Calculated properties

Calculations on Ba2LaO6V (Cmc21) with r²SCAN yield a net magnetic moment of 0.00 μB/atom.
Calculations on thorium oxycarbonate (ThO(CO3)) (Amm2) with HSE06 yield a net magnetic moment of 0.00 μB/atom.
Calculations on zinc aluminum sulfide (ZnAl2S4) (R3m) with r2SCAN+rVV10 yield a net magnetic moment of 0.00 μB/atom.
Calculations on HgGa2Se4 (C2/m) with HSE06+D3 yield a net magnetic moment of 0.00 μB/atom.
With r²SCAN, we obtain for STe3Zr4 (P-6m2) a net magnetic moment of 0.00 μB/atom.
Calculations on C3GaHfNb3 (P3m1) with PBEsol yield a net magnetic moment of 0.00 μB/atom.
With r²SCAN, we obtain for Al2Ge2Tb (P-3m1) (remark: 4f moments left out) a net magnetic moment of 0.00 μB/atom.
Calculations on BiI4O12Tl (P21212) with r2SCAN+rVV10 yield a net magnetic moment of 0.00 μB/atom.
Calculations on CaNb2O4 (Pbcm) with r²SCAN yield a net magnetic moment of 0.00 μB/atom.
Calculations on calcium pernitride (CaN2) (Pa-3) with r²SCAN yield a net magnetic moment of 0.00 μB/atom.
With r2SCAN+rVV10, we obtain for FHfN (Pmmn) a net magnetic moment of 0.00 μB/atom.
Calculations on O5Ta4 (Cmmm) with r2SCAN+rVV10 yield a net magnetic moment of 0.00 μB/atom.
Calculations on Co3P8Rh (P1) with r²SCAN yield a net magnetic moment of 0.00 μB/atom.
With r²SCAN, we obtain for antiperovskite Ca3OSn (Pm-3m) a net magnetic moment of 0.00 μB/atom.
With r2SCAN+rVV10, we obtain for rock-salt scandium monosulphide a net magnetic moment of 0.00 μB/atom.
With HSE06, we obtain for AlO2Tl (R32) a net magnetic moment of 0.00 μB/atom.
Calculations on Ir4Y3Zn7 (Immm) with r²SCAN yield a net magnetic moment of 0.00 μB/atom.
Calculations on Na2PbS2 (P-3m1) with r²SCAN yield a net magnetic moment of 0.00 μB/atom.
Calculations on Cu3LiS8 (C2/m) with r²SCAN yield a net magnetic moment of 0.00 μB/atom.
Calculations on lithium nitridotungstate (Li6WN4) (P42/nmc) with r²SCAN yield a net magnetic moment of 0.00 μB/atom.
With rev-vdW-DF2, we obtain for HNbS2 (P63/mmc) a net magnetic moment of 0.00 μB/atom.
Calculations on Br2Cl2KSb (P2/c) with r2SCAN+rVV10 yield a net magnetic moment of 0.00 μB/atom.
With r²SCAN, we obtain for La2Hg17 (R-3m) a net magnetic moment of 0.00 μB/atom.
With r²SCAN, we obtain for C2CsRb (Pnma) a net magnetic moment of 0.00 μB/atom.